Computed values

crystal, symmetry, case, method, remark, result
monoclinic HfO2, P21/c, "C on O's site, on the O site with 4 Hf neighbours at a mean 2.20 Å, net spin 1 μB at charge -1 and 0 μB at charge -2", DD-r²SCAN, one charge is never the lowest (negative U); the host also self-traps holes; such values missed their lab check, free-to-bound emission linewidth at 0 K (hole capture in charge state -2) 0.50 eV
beta-Si3N4, P63/m, "Pt on Si's site, net spin 0 μB at charge -2 and 1 μB at charge -3", HISS, the spin is unsure; such values missed their lab check, 0 K emission peak width (FWHM) for capture of a CBM electron by the -2 charge state 0.44 eV; free-to-bound emission linewidth at 0 K (hole capture in charge state -3) 0.46 eV
Si-I, -, "Zr interstitial, N↑ − N↓ equivalent to 2 μB at q = +2 and 3 μB at q = +1", HISS, the spin is unsure; such values missed their lab check, 0 K emission peak width (FWHM) for capture of a CBM electron by the +2 charge state 0.11 eV; free-to-bound emission linewidth at 0 K (hole capture in charge state +1) 0.12 eV
4H-SiC, P63mc, "antisite Si on the C sublattice, at a cubic (k) C lattice site, total spin moment 1 μB in the +1 charge state and 0 μB in the 0 charge state", HSE, such values missed their lab check, 0 K emission peak width (FWHM) for capture of a CBM electron by the +1 charge state 0.42 eV